Zn2CuAu in Pmmn, -2.4% biaxial strain parallel to (001), zero out-of-plane strain
functional: PET-OMat-S (machine-learned potential)
energy relative to the unstrained cell: 13.41 meV/atom
mean in-plane stress, positive in tension: -6.617 GPa

low-temperature monoclinic barium bismuthate in P21/c, applied [010]–[100] shear of +2.4%
functional: PET-OMAD-S (machine-learned potential)
energy relative to the unstrained cell: 1.767 meV/atom
shear stress: 1.387 GPa

magnesium metasilicate post-perovskite in Cmcm, uniaxially strained by +2.4% along [100], zero transverse strain
functional: CHGNet 0.3.0 (machine-learned potential)
energy relative to the unstrained cell: 5.433 meV/atom
uniaxial stress, positive in tension: 9.035 GPa

SnMg6SiNF in F-43m, uniaxially strained by -2.4% along [111], zero transverse strain
functional: r2SCAN
energy relative to the unstrained cell: 4.229 meV/atom
uniaxial stress, positive in tension: -3.567 GPa

Al5Ni3Pt2 in P2/m, +1.2% axial strain in the [001] direction
functional: PET-OMat-S (machine-learned potential)
energy relative to the unstrained cell: 0.438 meV/atom
uniaxial stress, positive in tension: 0.843 GPa

FeGa4Al in I4/mcm, +2% uniaxial strain along [110]
functional: MACE-MPA-0 (machine-learned potential)
energy relative to the unstrained cell: 2.102 meV/atom
uniaxial stress, positive in tension: 2.159 GPa

HgCoC4N4Se4 in I-4, +1.6% biaxial strain in the (001) plane, other dimensions held
functional: PET-OMat-S+D3(BJ) (machine-learned potential)
remark: doubtful: it relaxed to a cell whose proportions differ from the given one's by over 8%
energy relative to the unstrained cell: 1.278 meV/atom
mean in-plane stress, positive in tension: 0.559 GPa

BiYLa2Te2 in Imm2, +1.2% axial strain in the [001] direction
functional: PET-OMat-S (machine-learned potential)
energy relative to the unstrained cell: 0.586 meV/atom
uniaxial stress, positive in tension: 0.465 GPa

Y3SiN in Cmcm, +1% (001) biaxial strain
functional: PET-OMat-S (machine-learned potential)
energy relative to the unstrained cell: 1.763 meV/atom
mean in-plane stress, positive in tension: 1.361 GPa

Ti2Ag in I4/mmm, +0.75% uniaxial strain along [100]
functional: EAM (force field)
energy relative to the unstrained cell: 0.285 meV/atom
uniaxial stress, positive in tension: 0.665 GPa

Ru2MoNb3 in P4/mmm, +0.75% axial strain in the [001] direction
functional: revTPSS
energy relative to the unstrained cell: 0.659 meV/atom
uniaxial stress, positive in tension: 2.159 GPa

Si3Ge7 in I-4m2, +2.4% axial strain in the [100] direction
functional: GFN1-xTB (tight binding)
energy relative to the unstrained cell: 3.999 meV/atom
uniaxial stress, positive in tension: 2.181 GPa

CuPdCo4 in P-6, uniaxially strained by +1.6% along [11-20], zero transverse strain
functional: SevenNet-l3i5 (machine-learned potential)
energy relative to the unstrained cell: 2.513 meV/atom
uniaxial stress, positive in tension: 4.169 GPa

Cs2AgBiBr6 in Fm-3m, +1% biaxial strain in the (111) plane
functional: TPSS
energy relative to the unstrained cell: 0.556 meV/atom
mean in-plane stress, positive in tension: 0.258 GPa

Sn3Ge2SiN8 in R3m, +0.5% uniaxial strain along [1-100]
functional: PET-OMat-S (machine-learned potential)
energy relative to the unstrained cell: 0.290 meV/atom
uniaxial stress, positive in tension: 1.637 GPa

C6H4ClNO in P21, -1% (100) biaxial strain
functional: CHGNet 0.3.0+D3(BJ) (machine-learned potential)
remark: doubtful: it relaxed to a cell whose proportions differ from the given one's by over 8%
energy relative to the unstrained cell: 0.149 meV/atom
mean in-plane stress, positive in tension: -0.234 GPa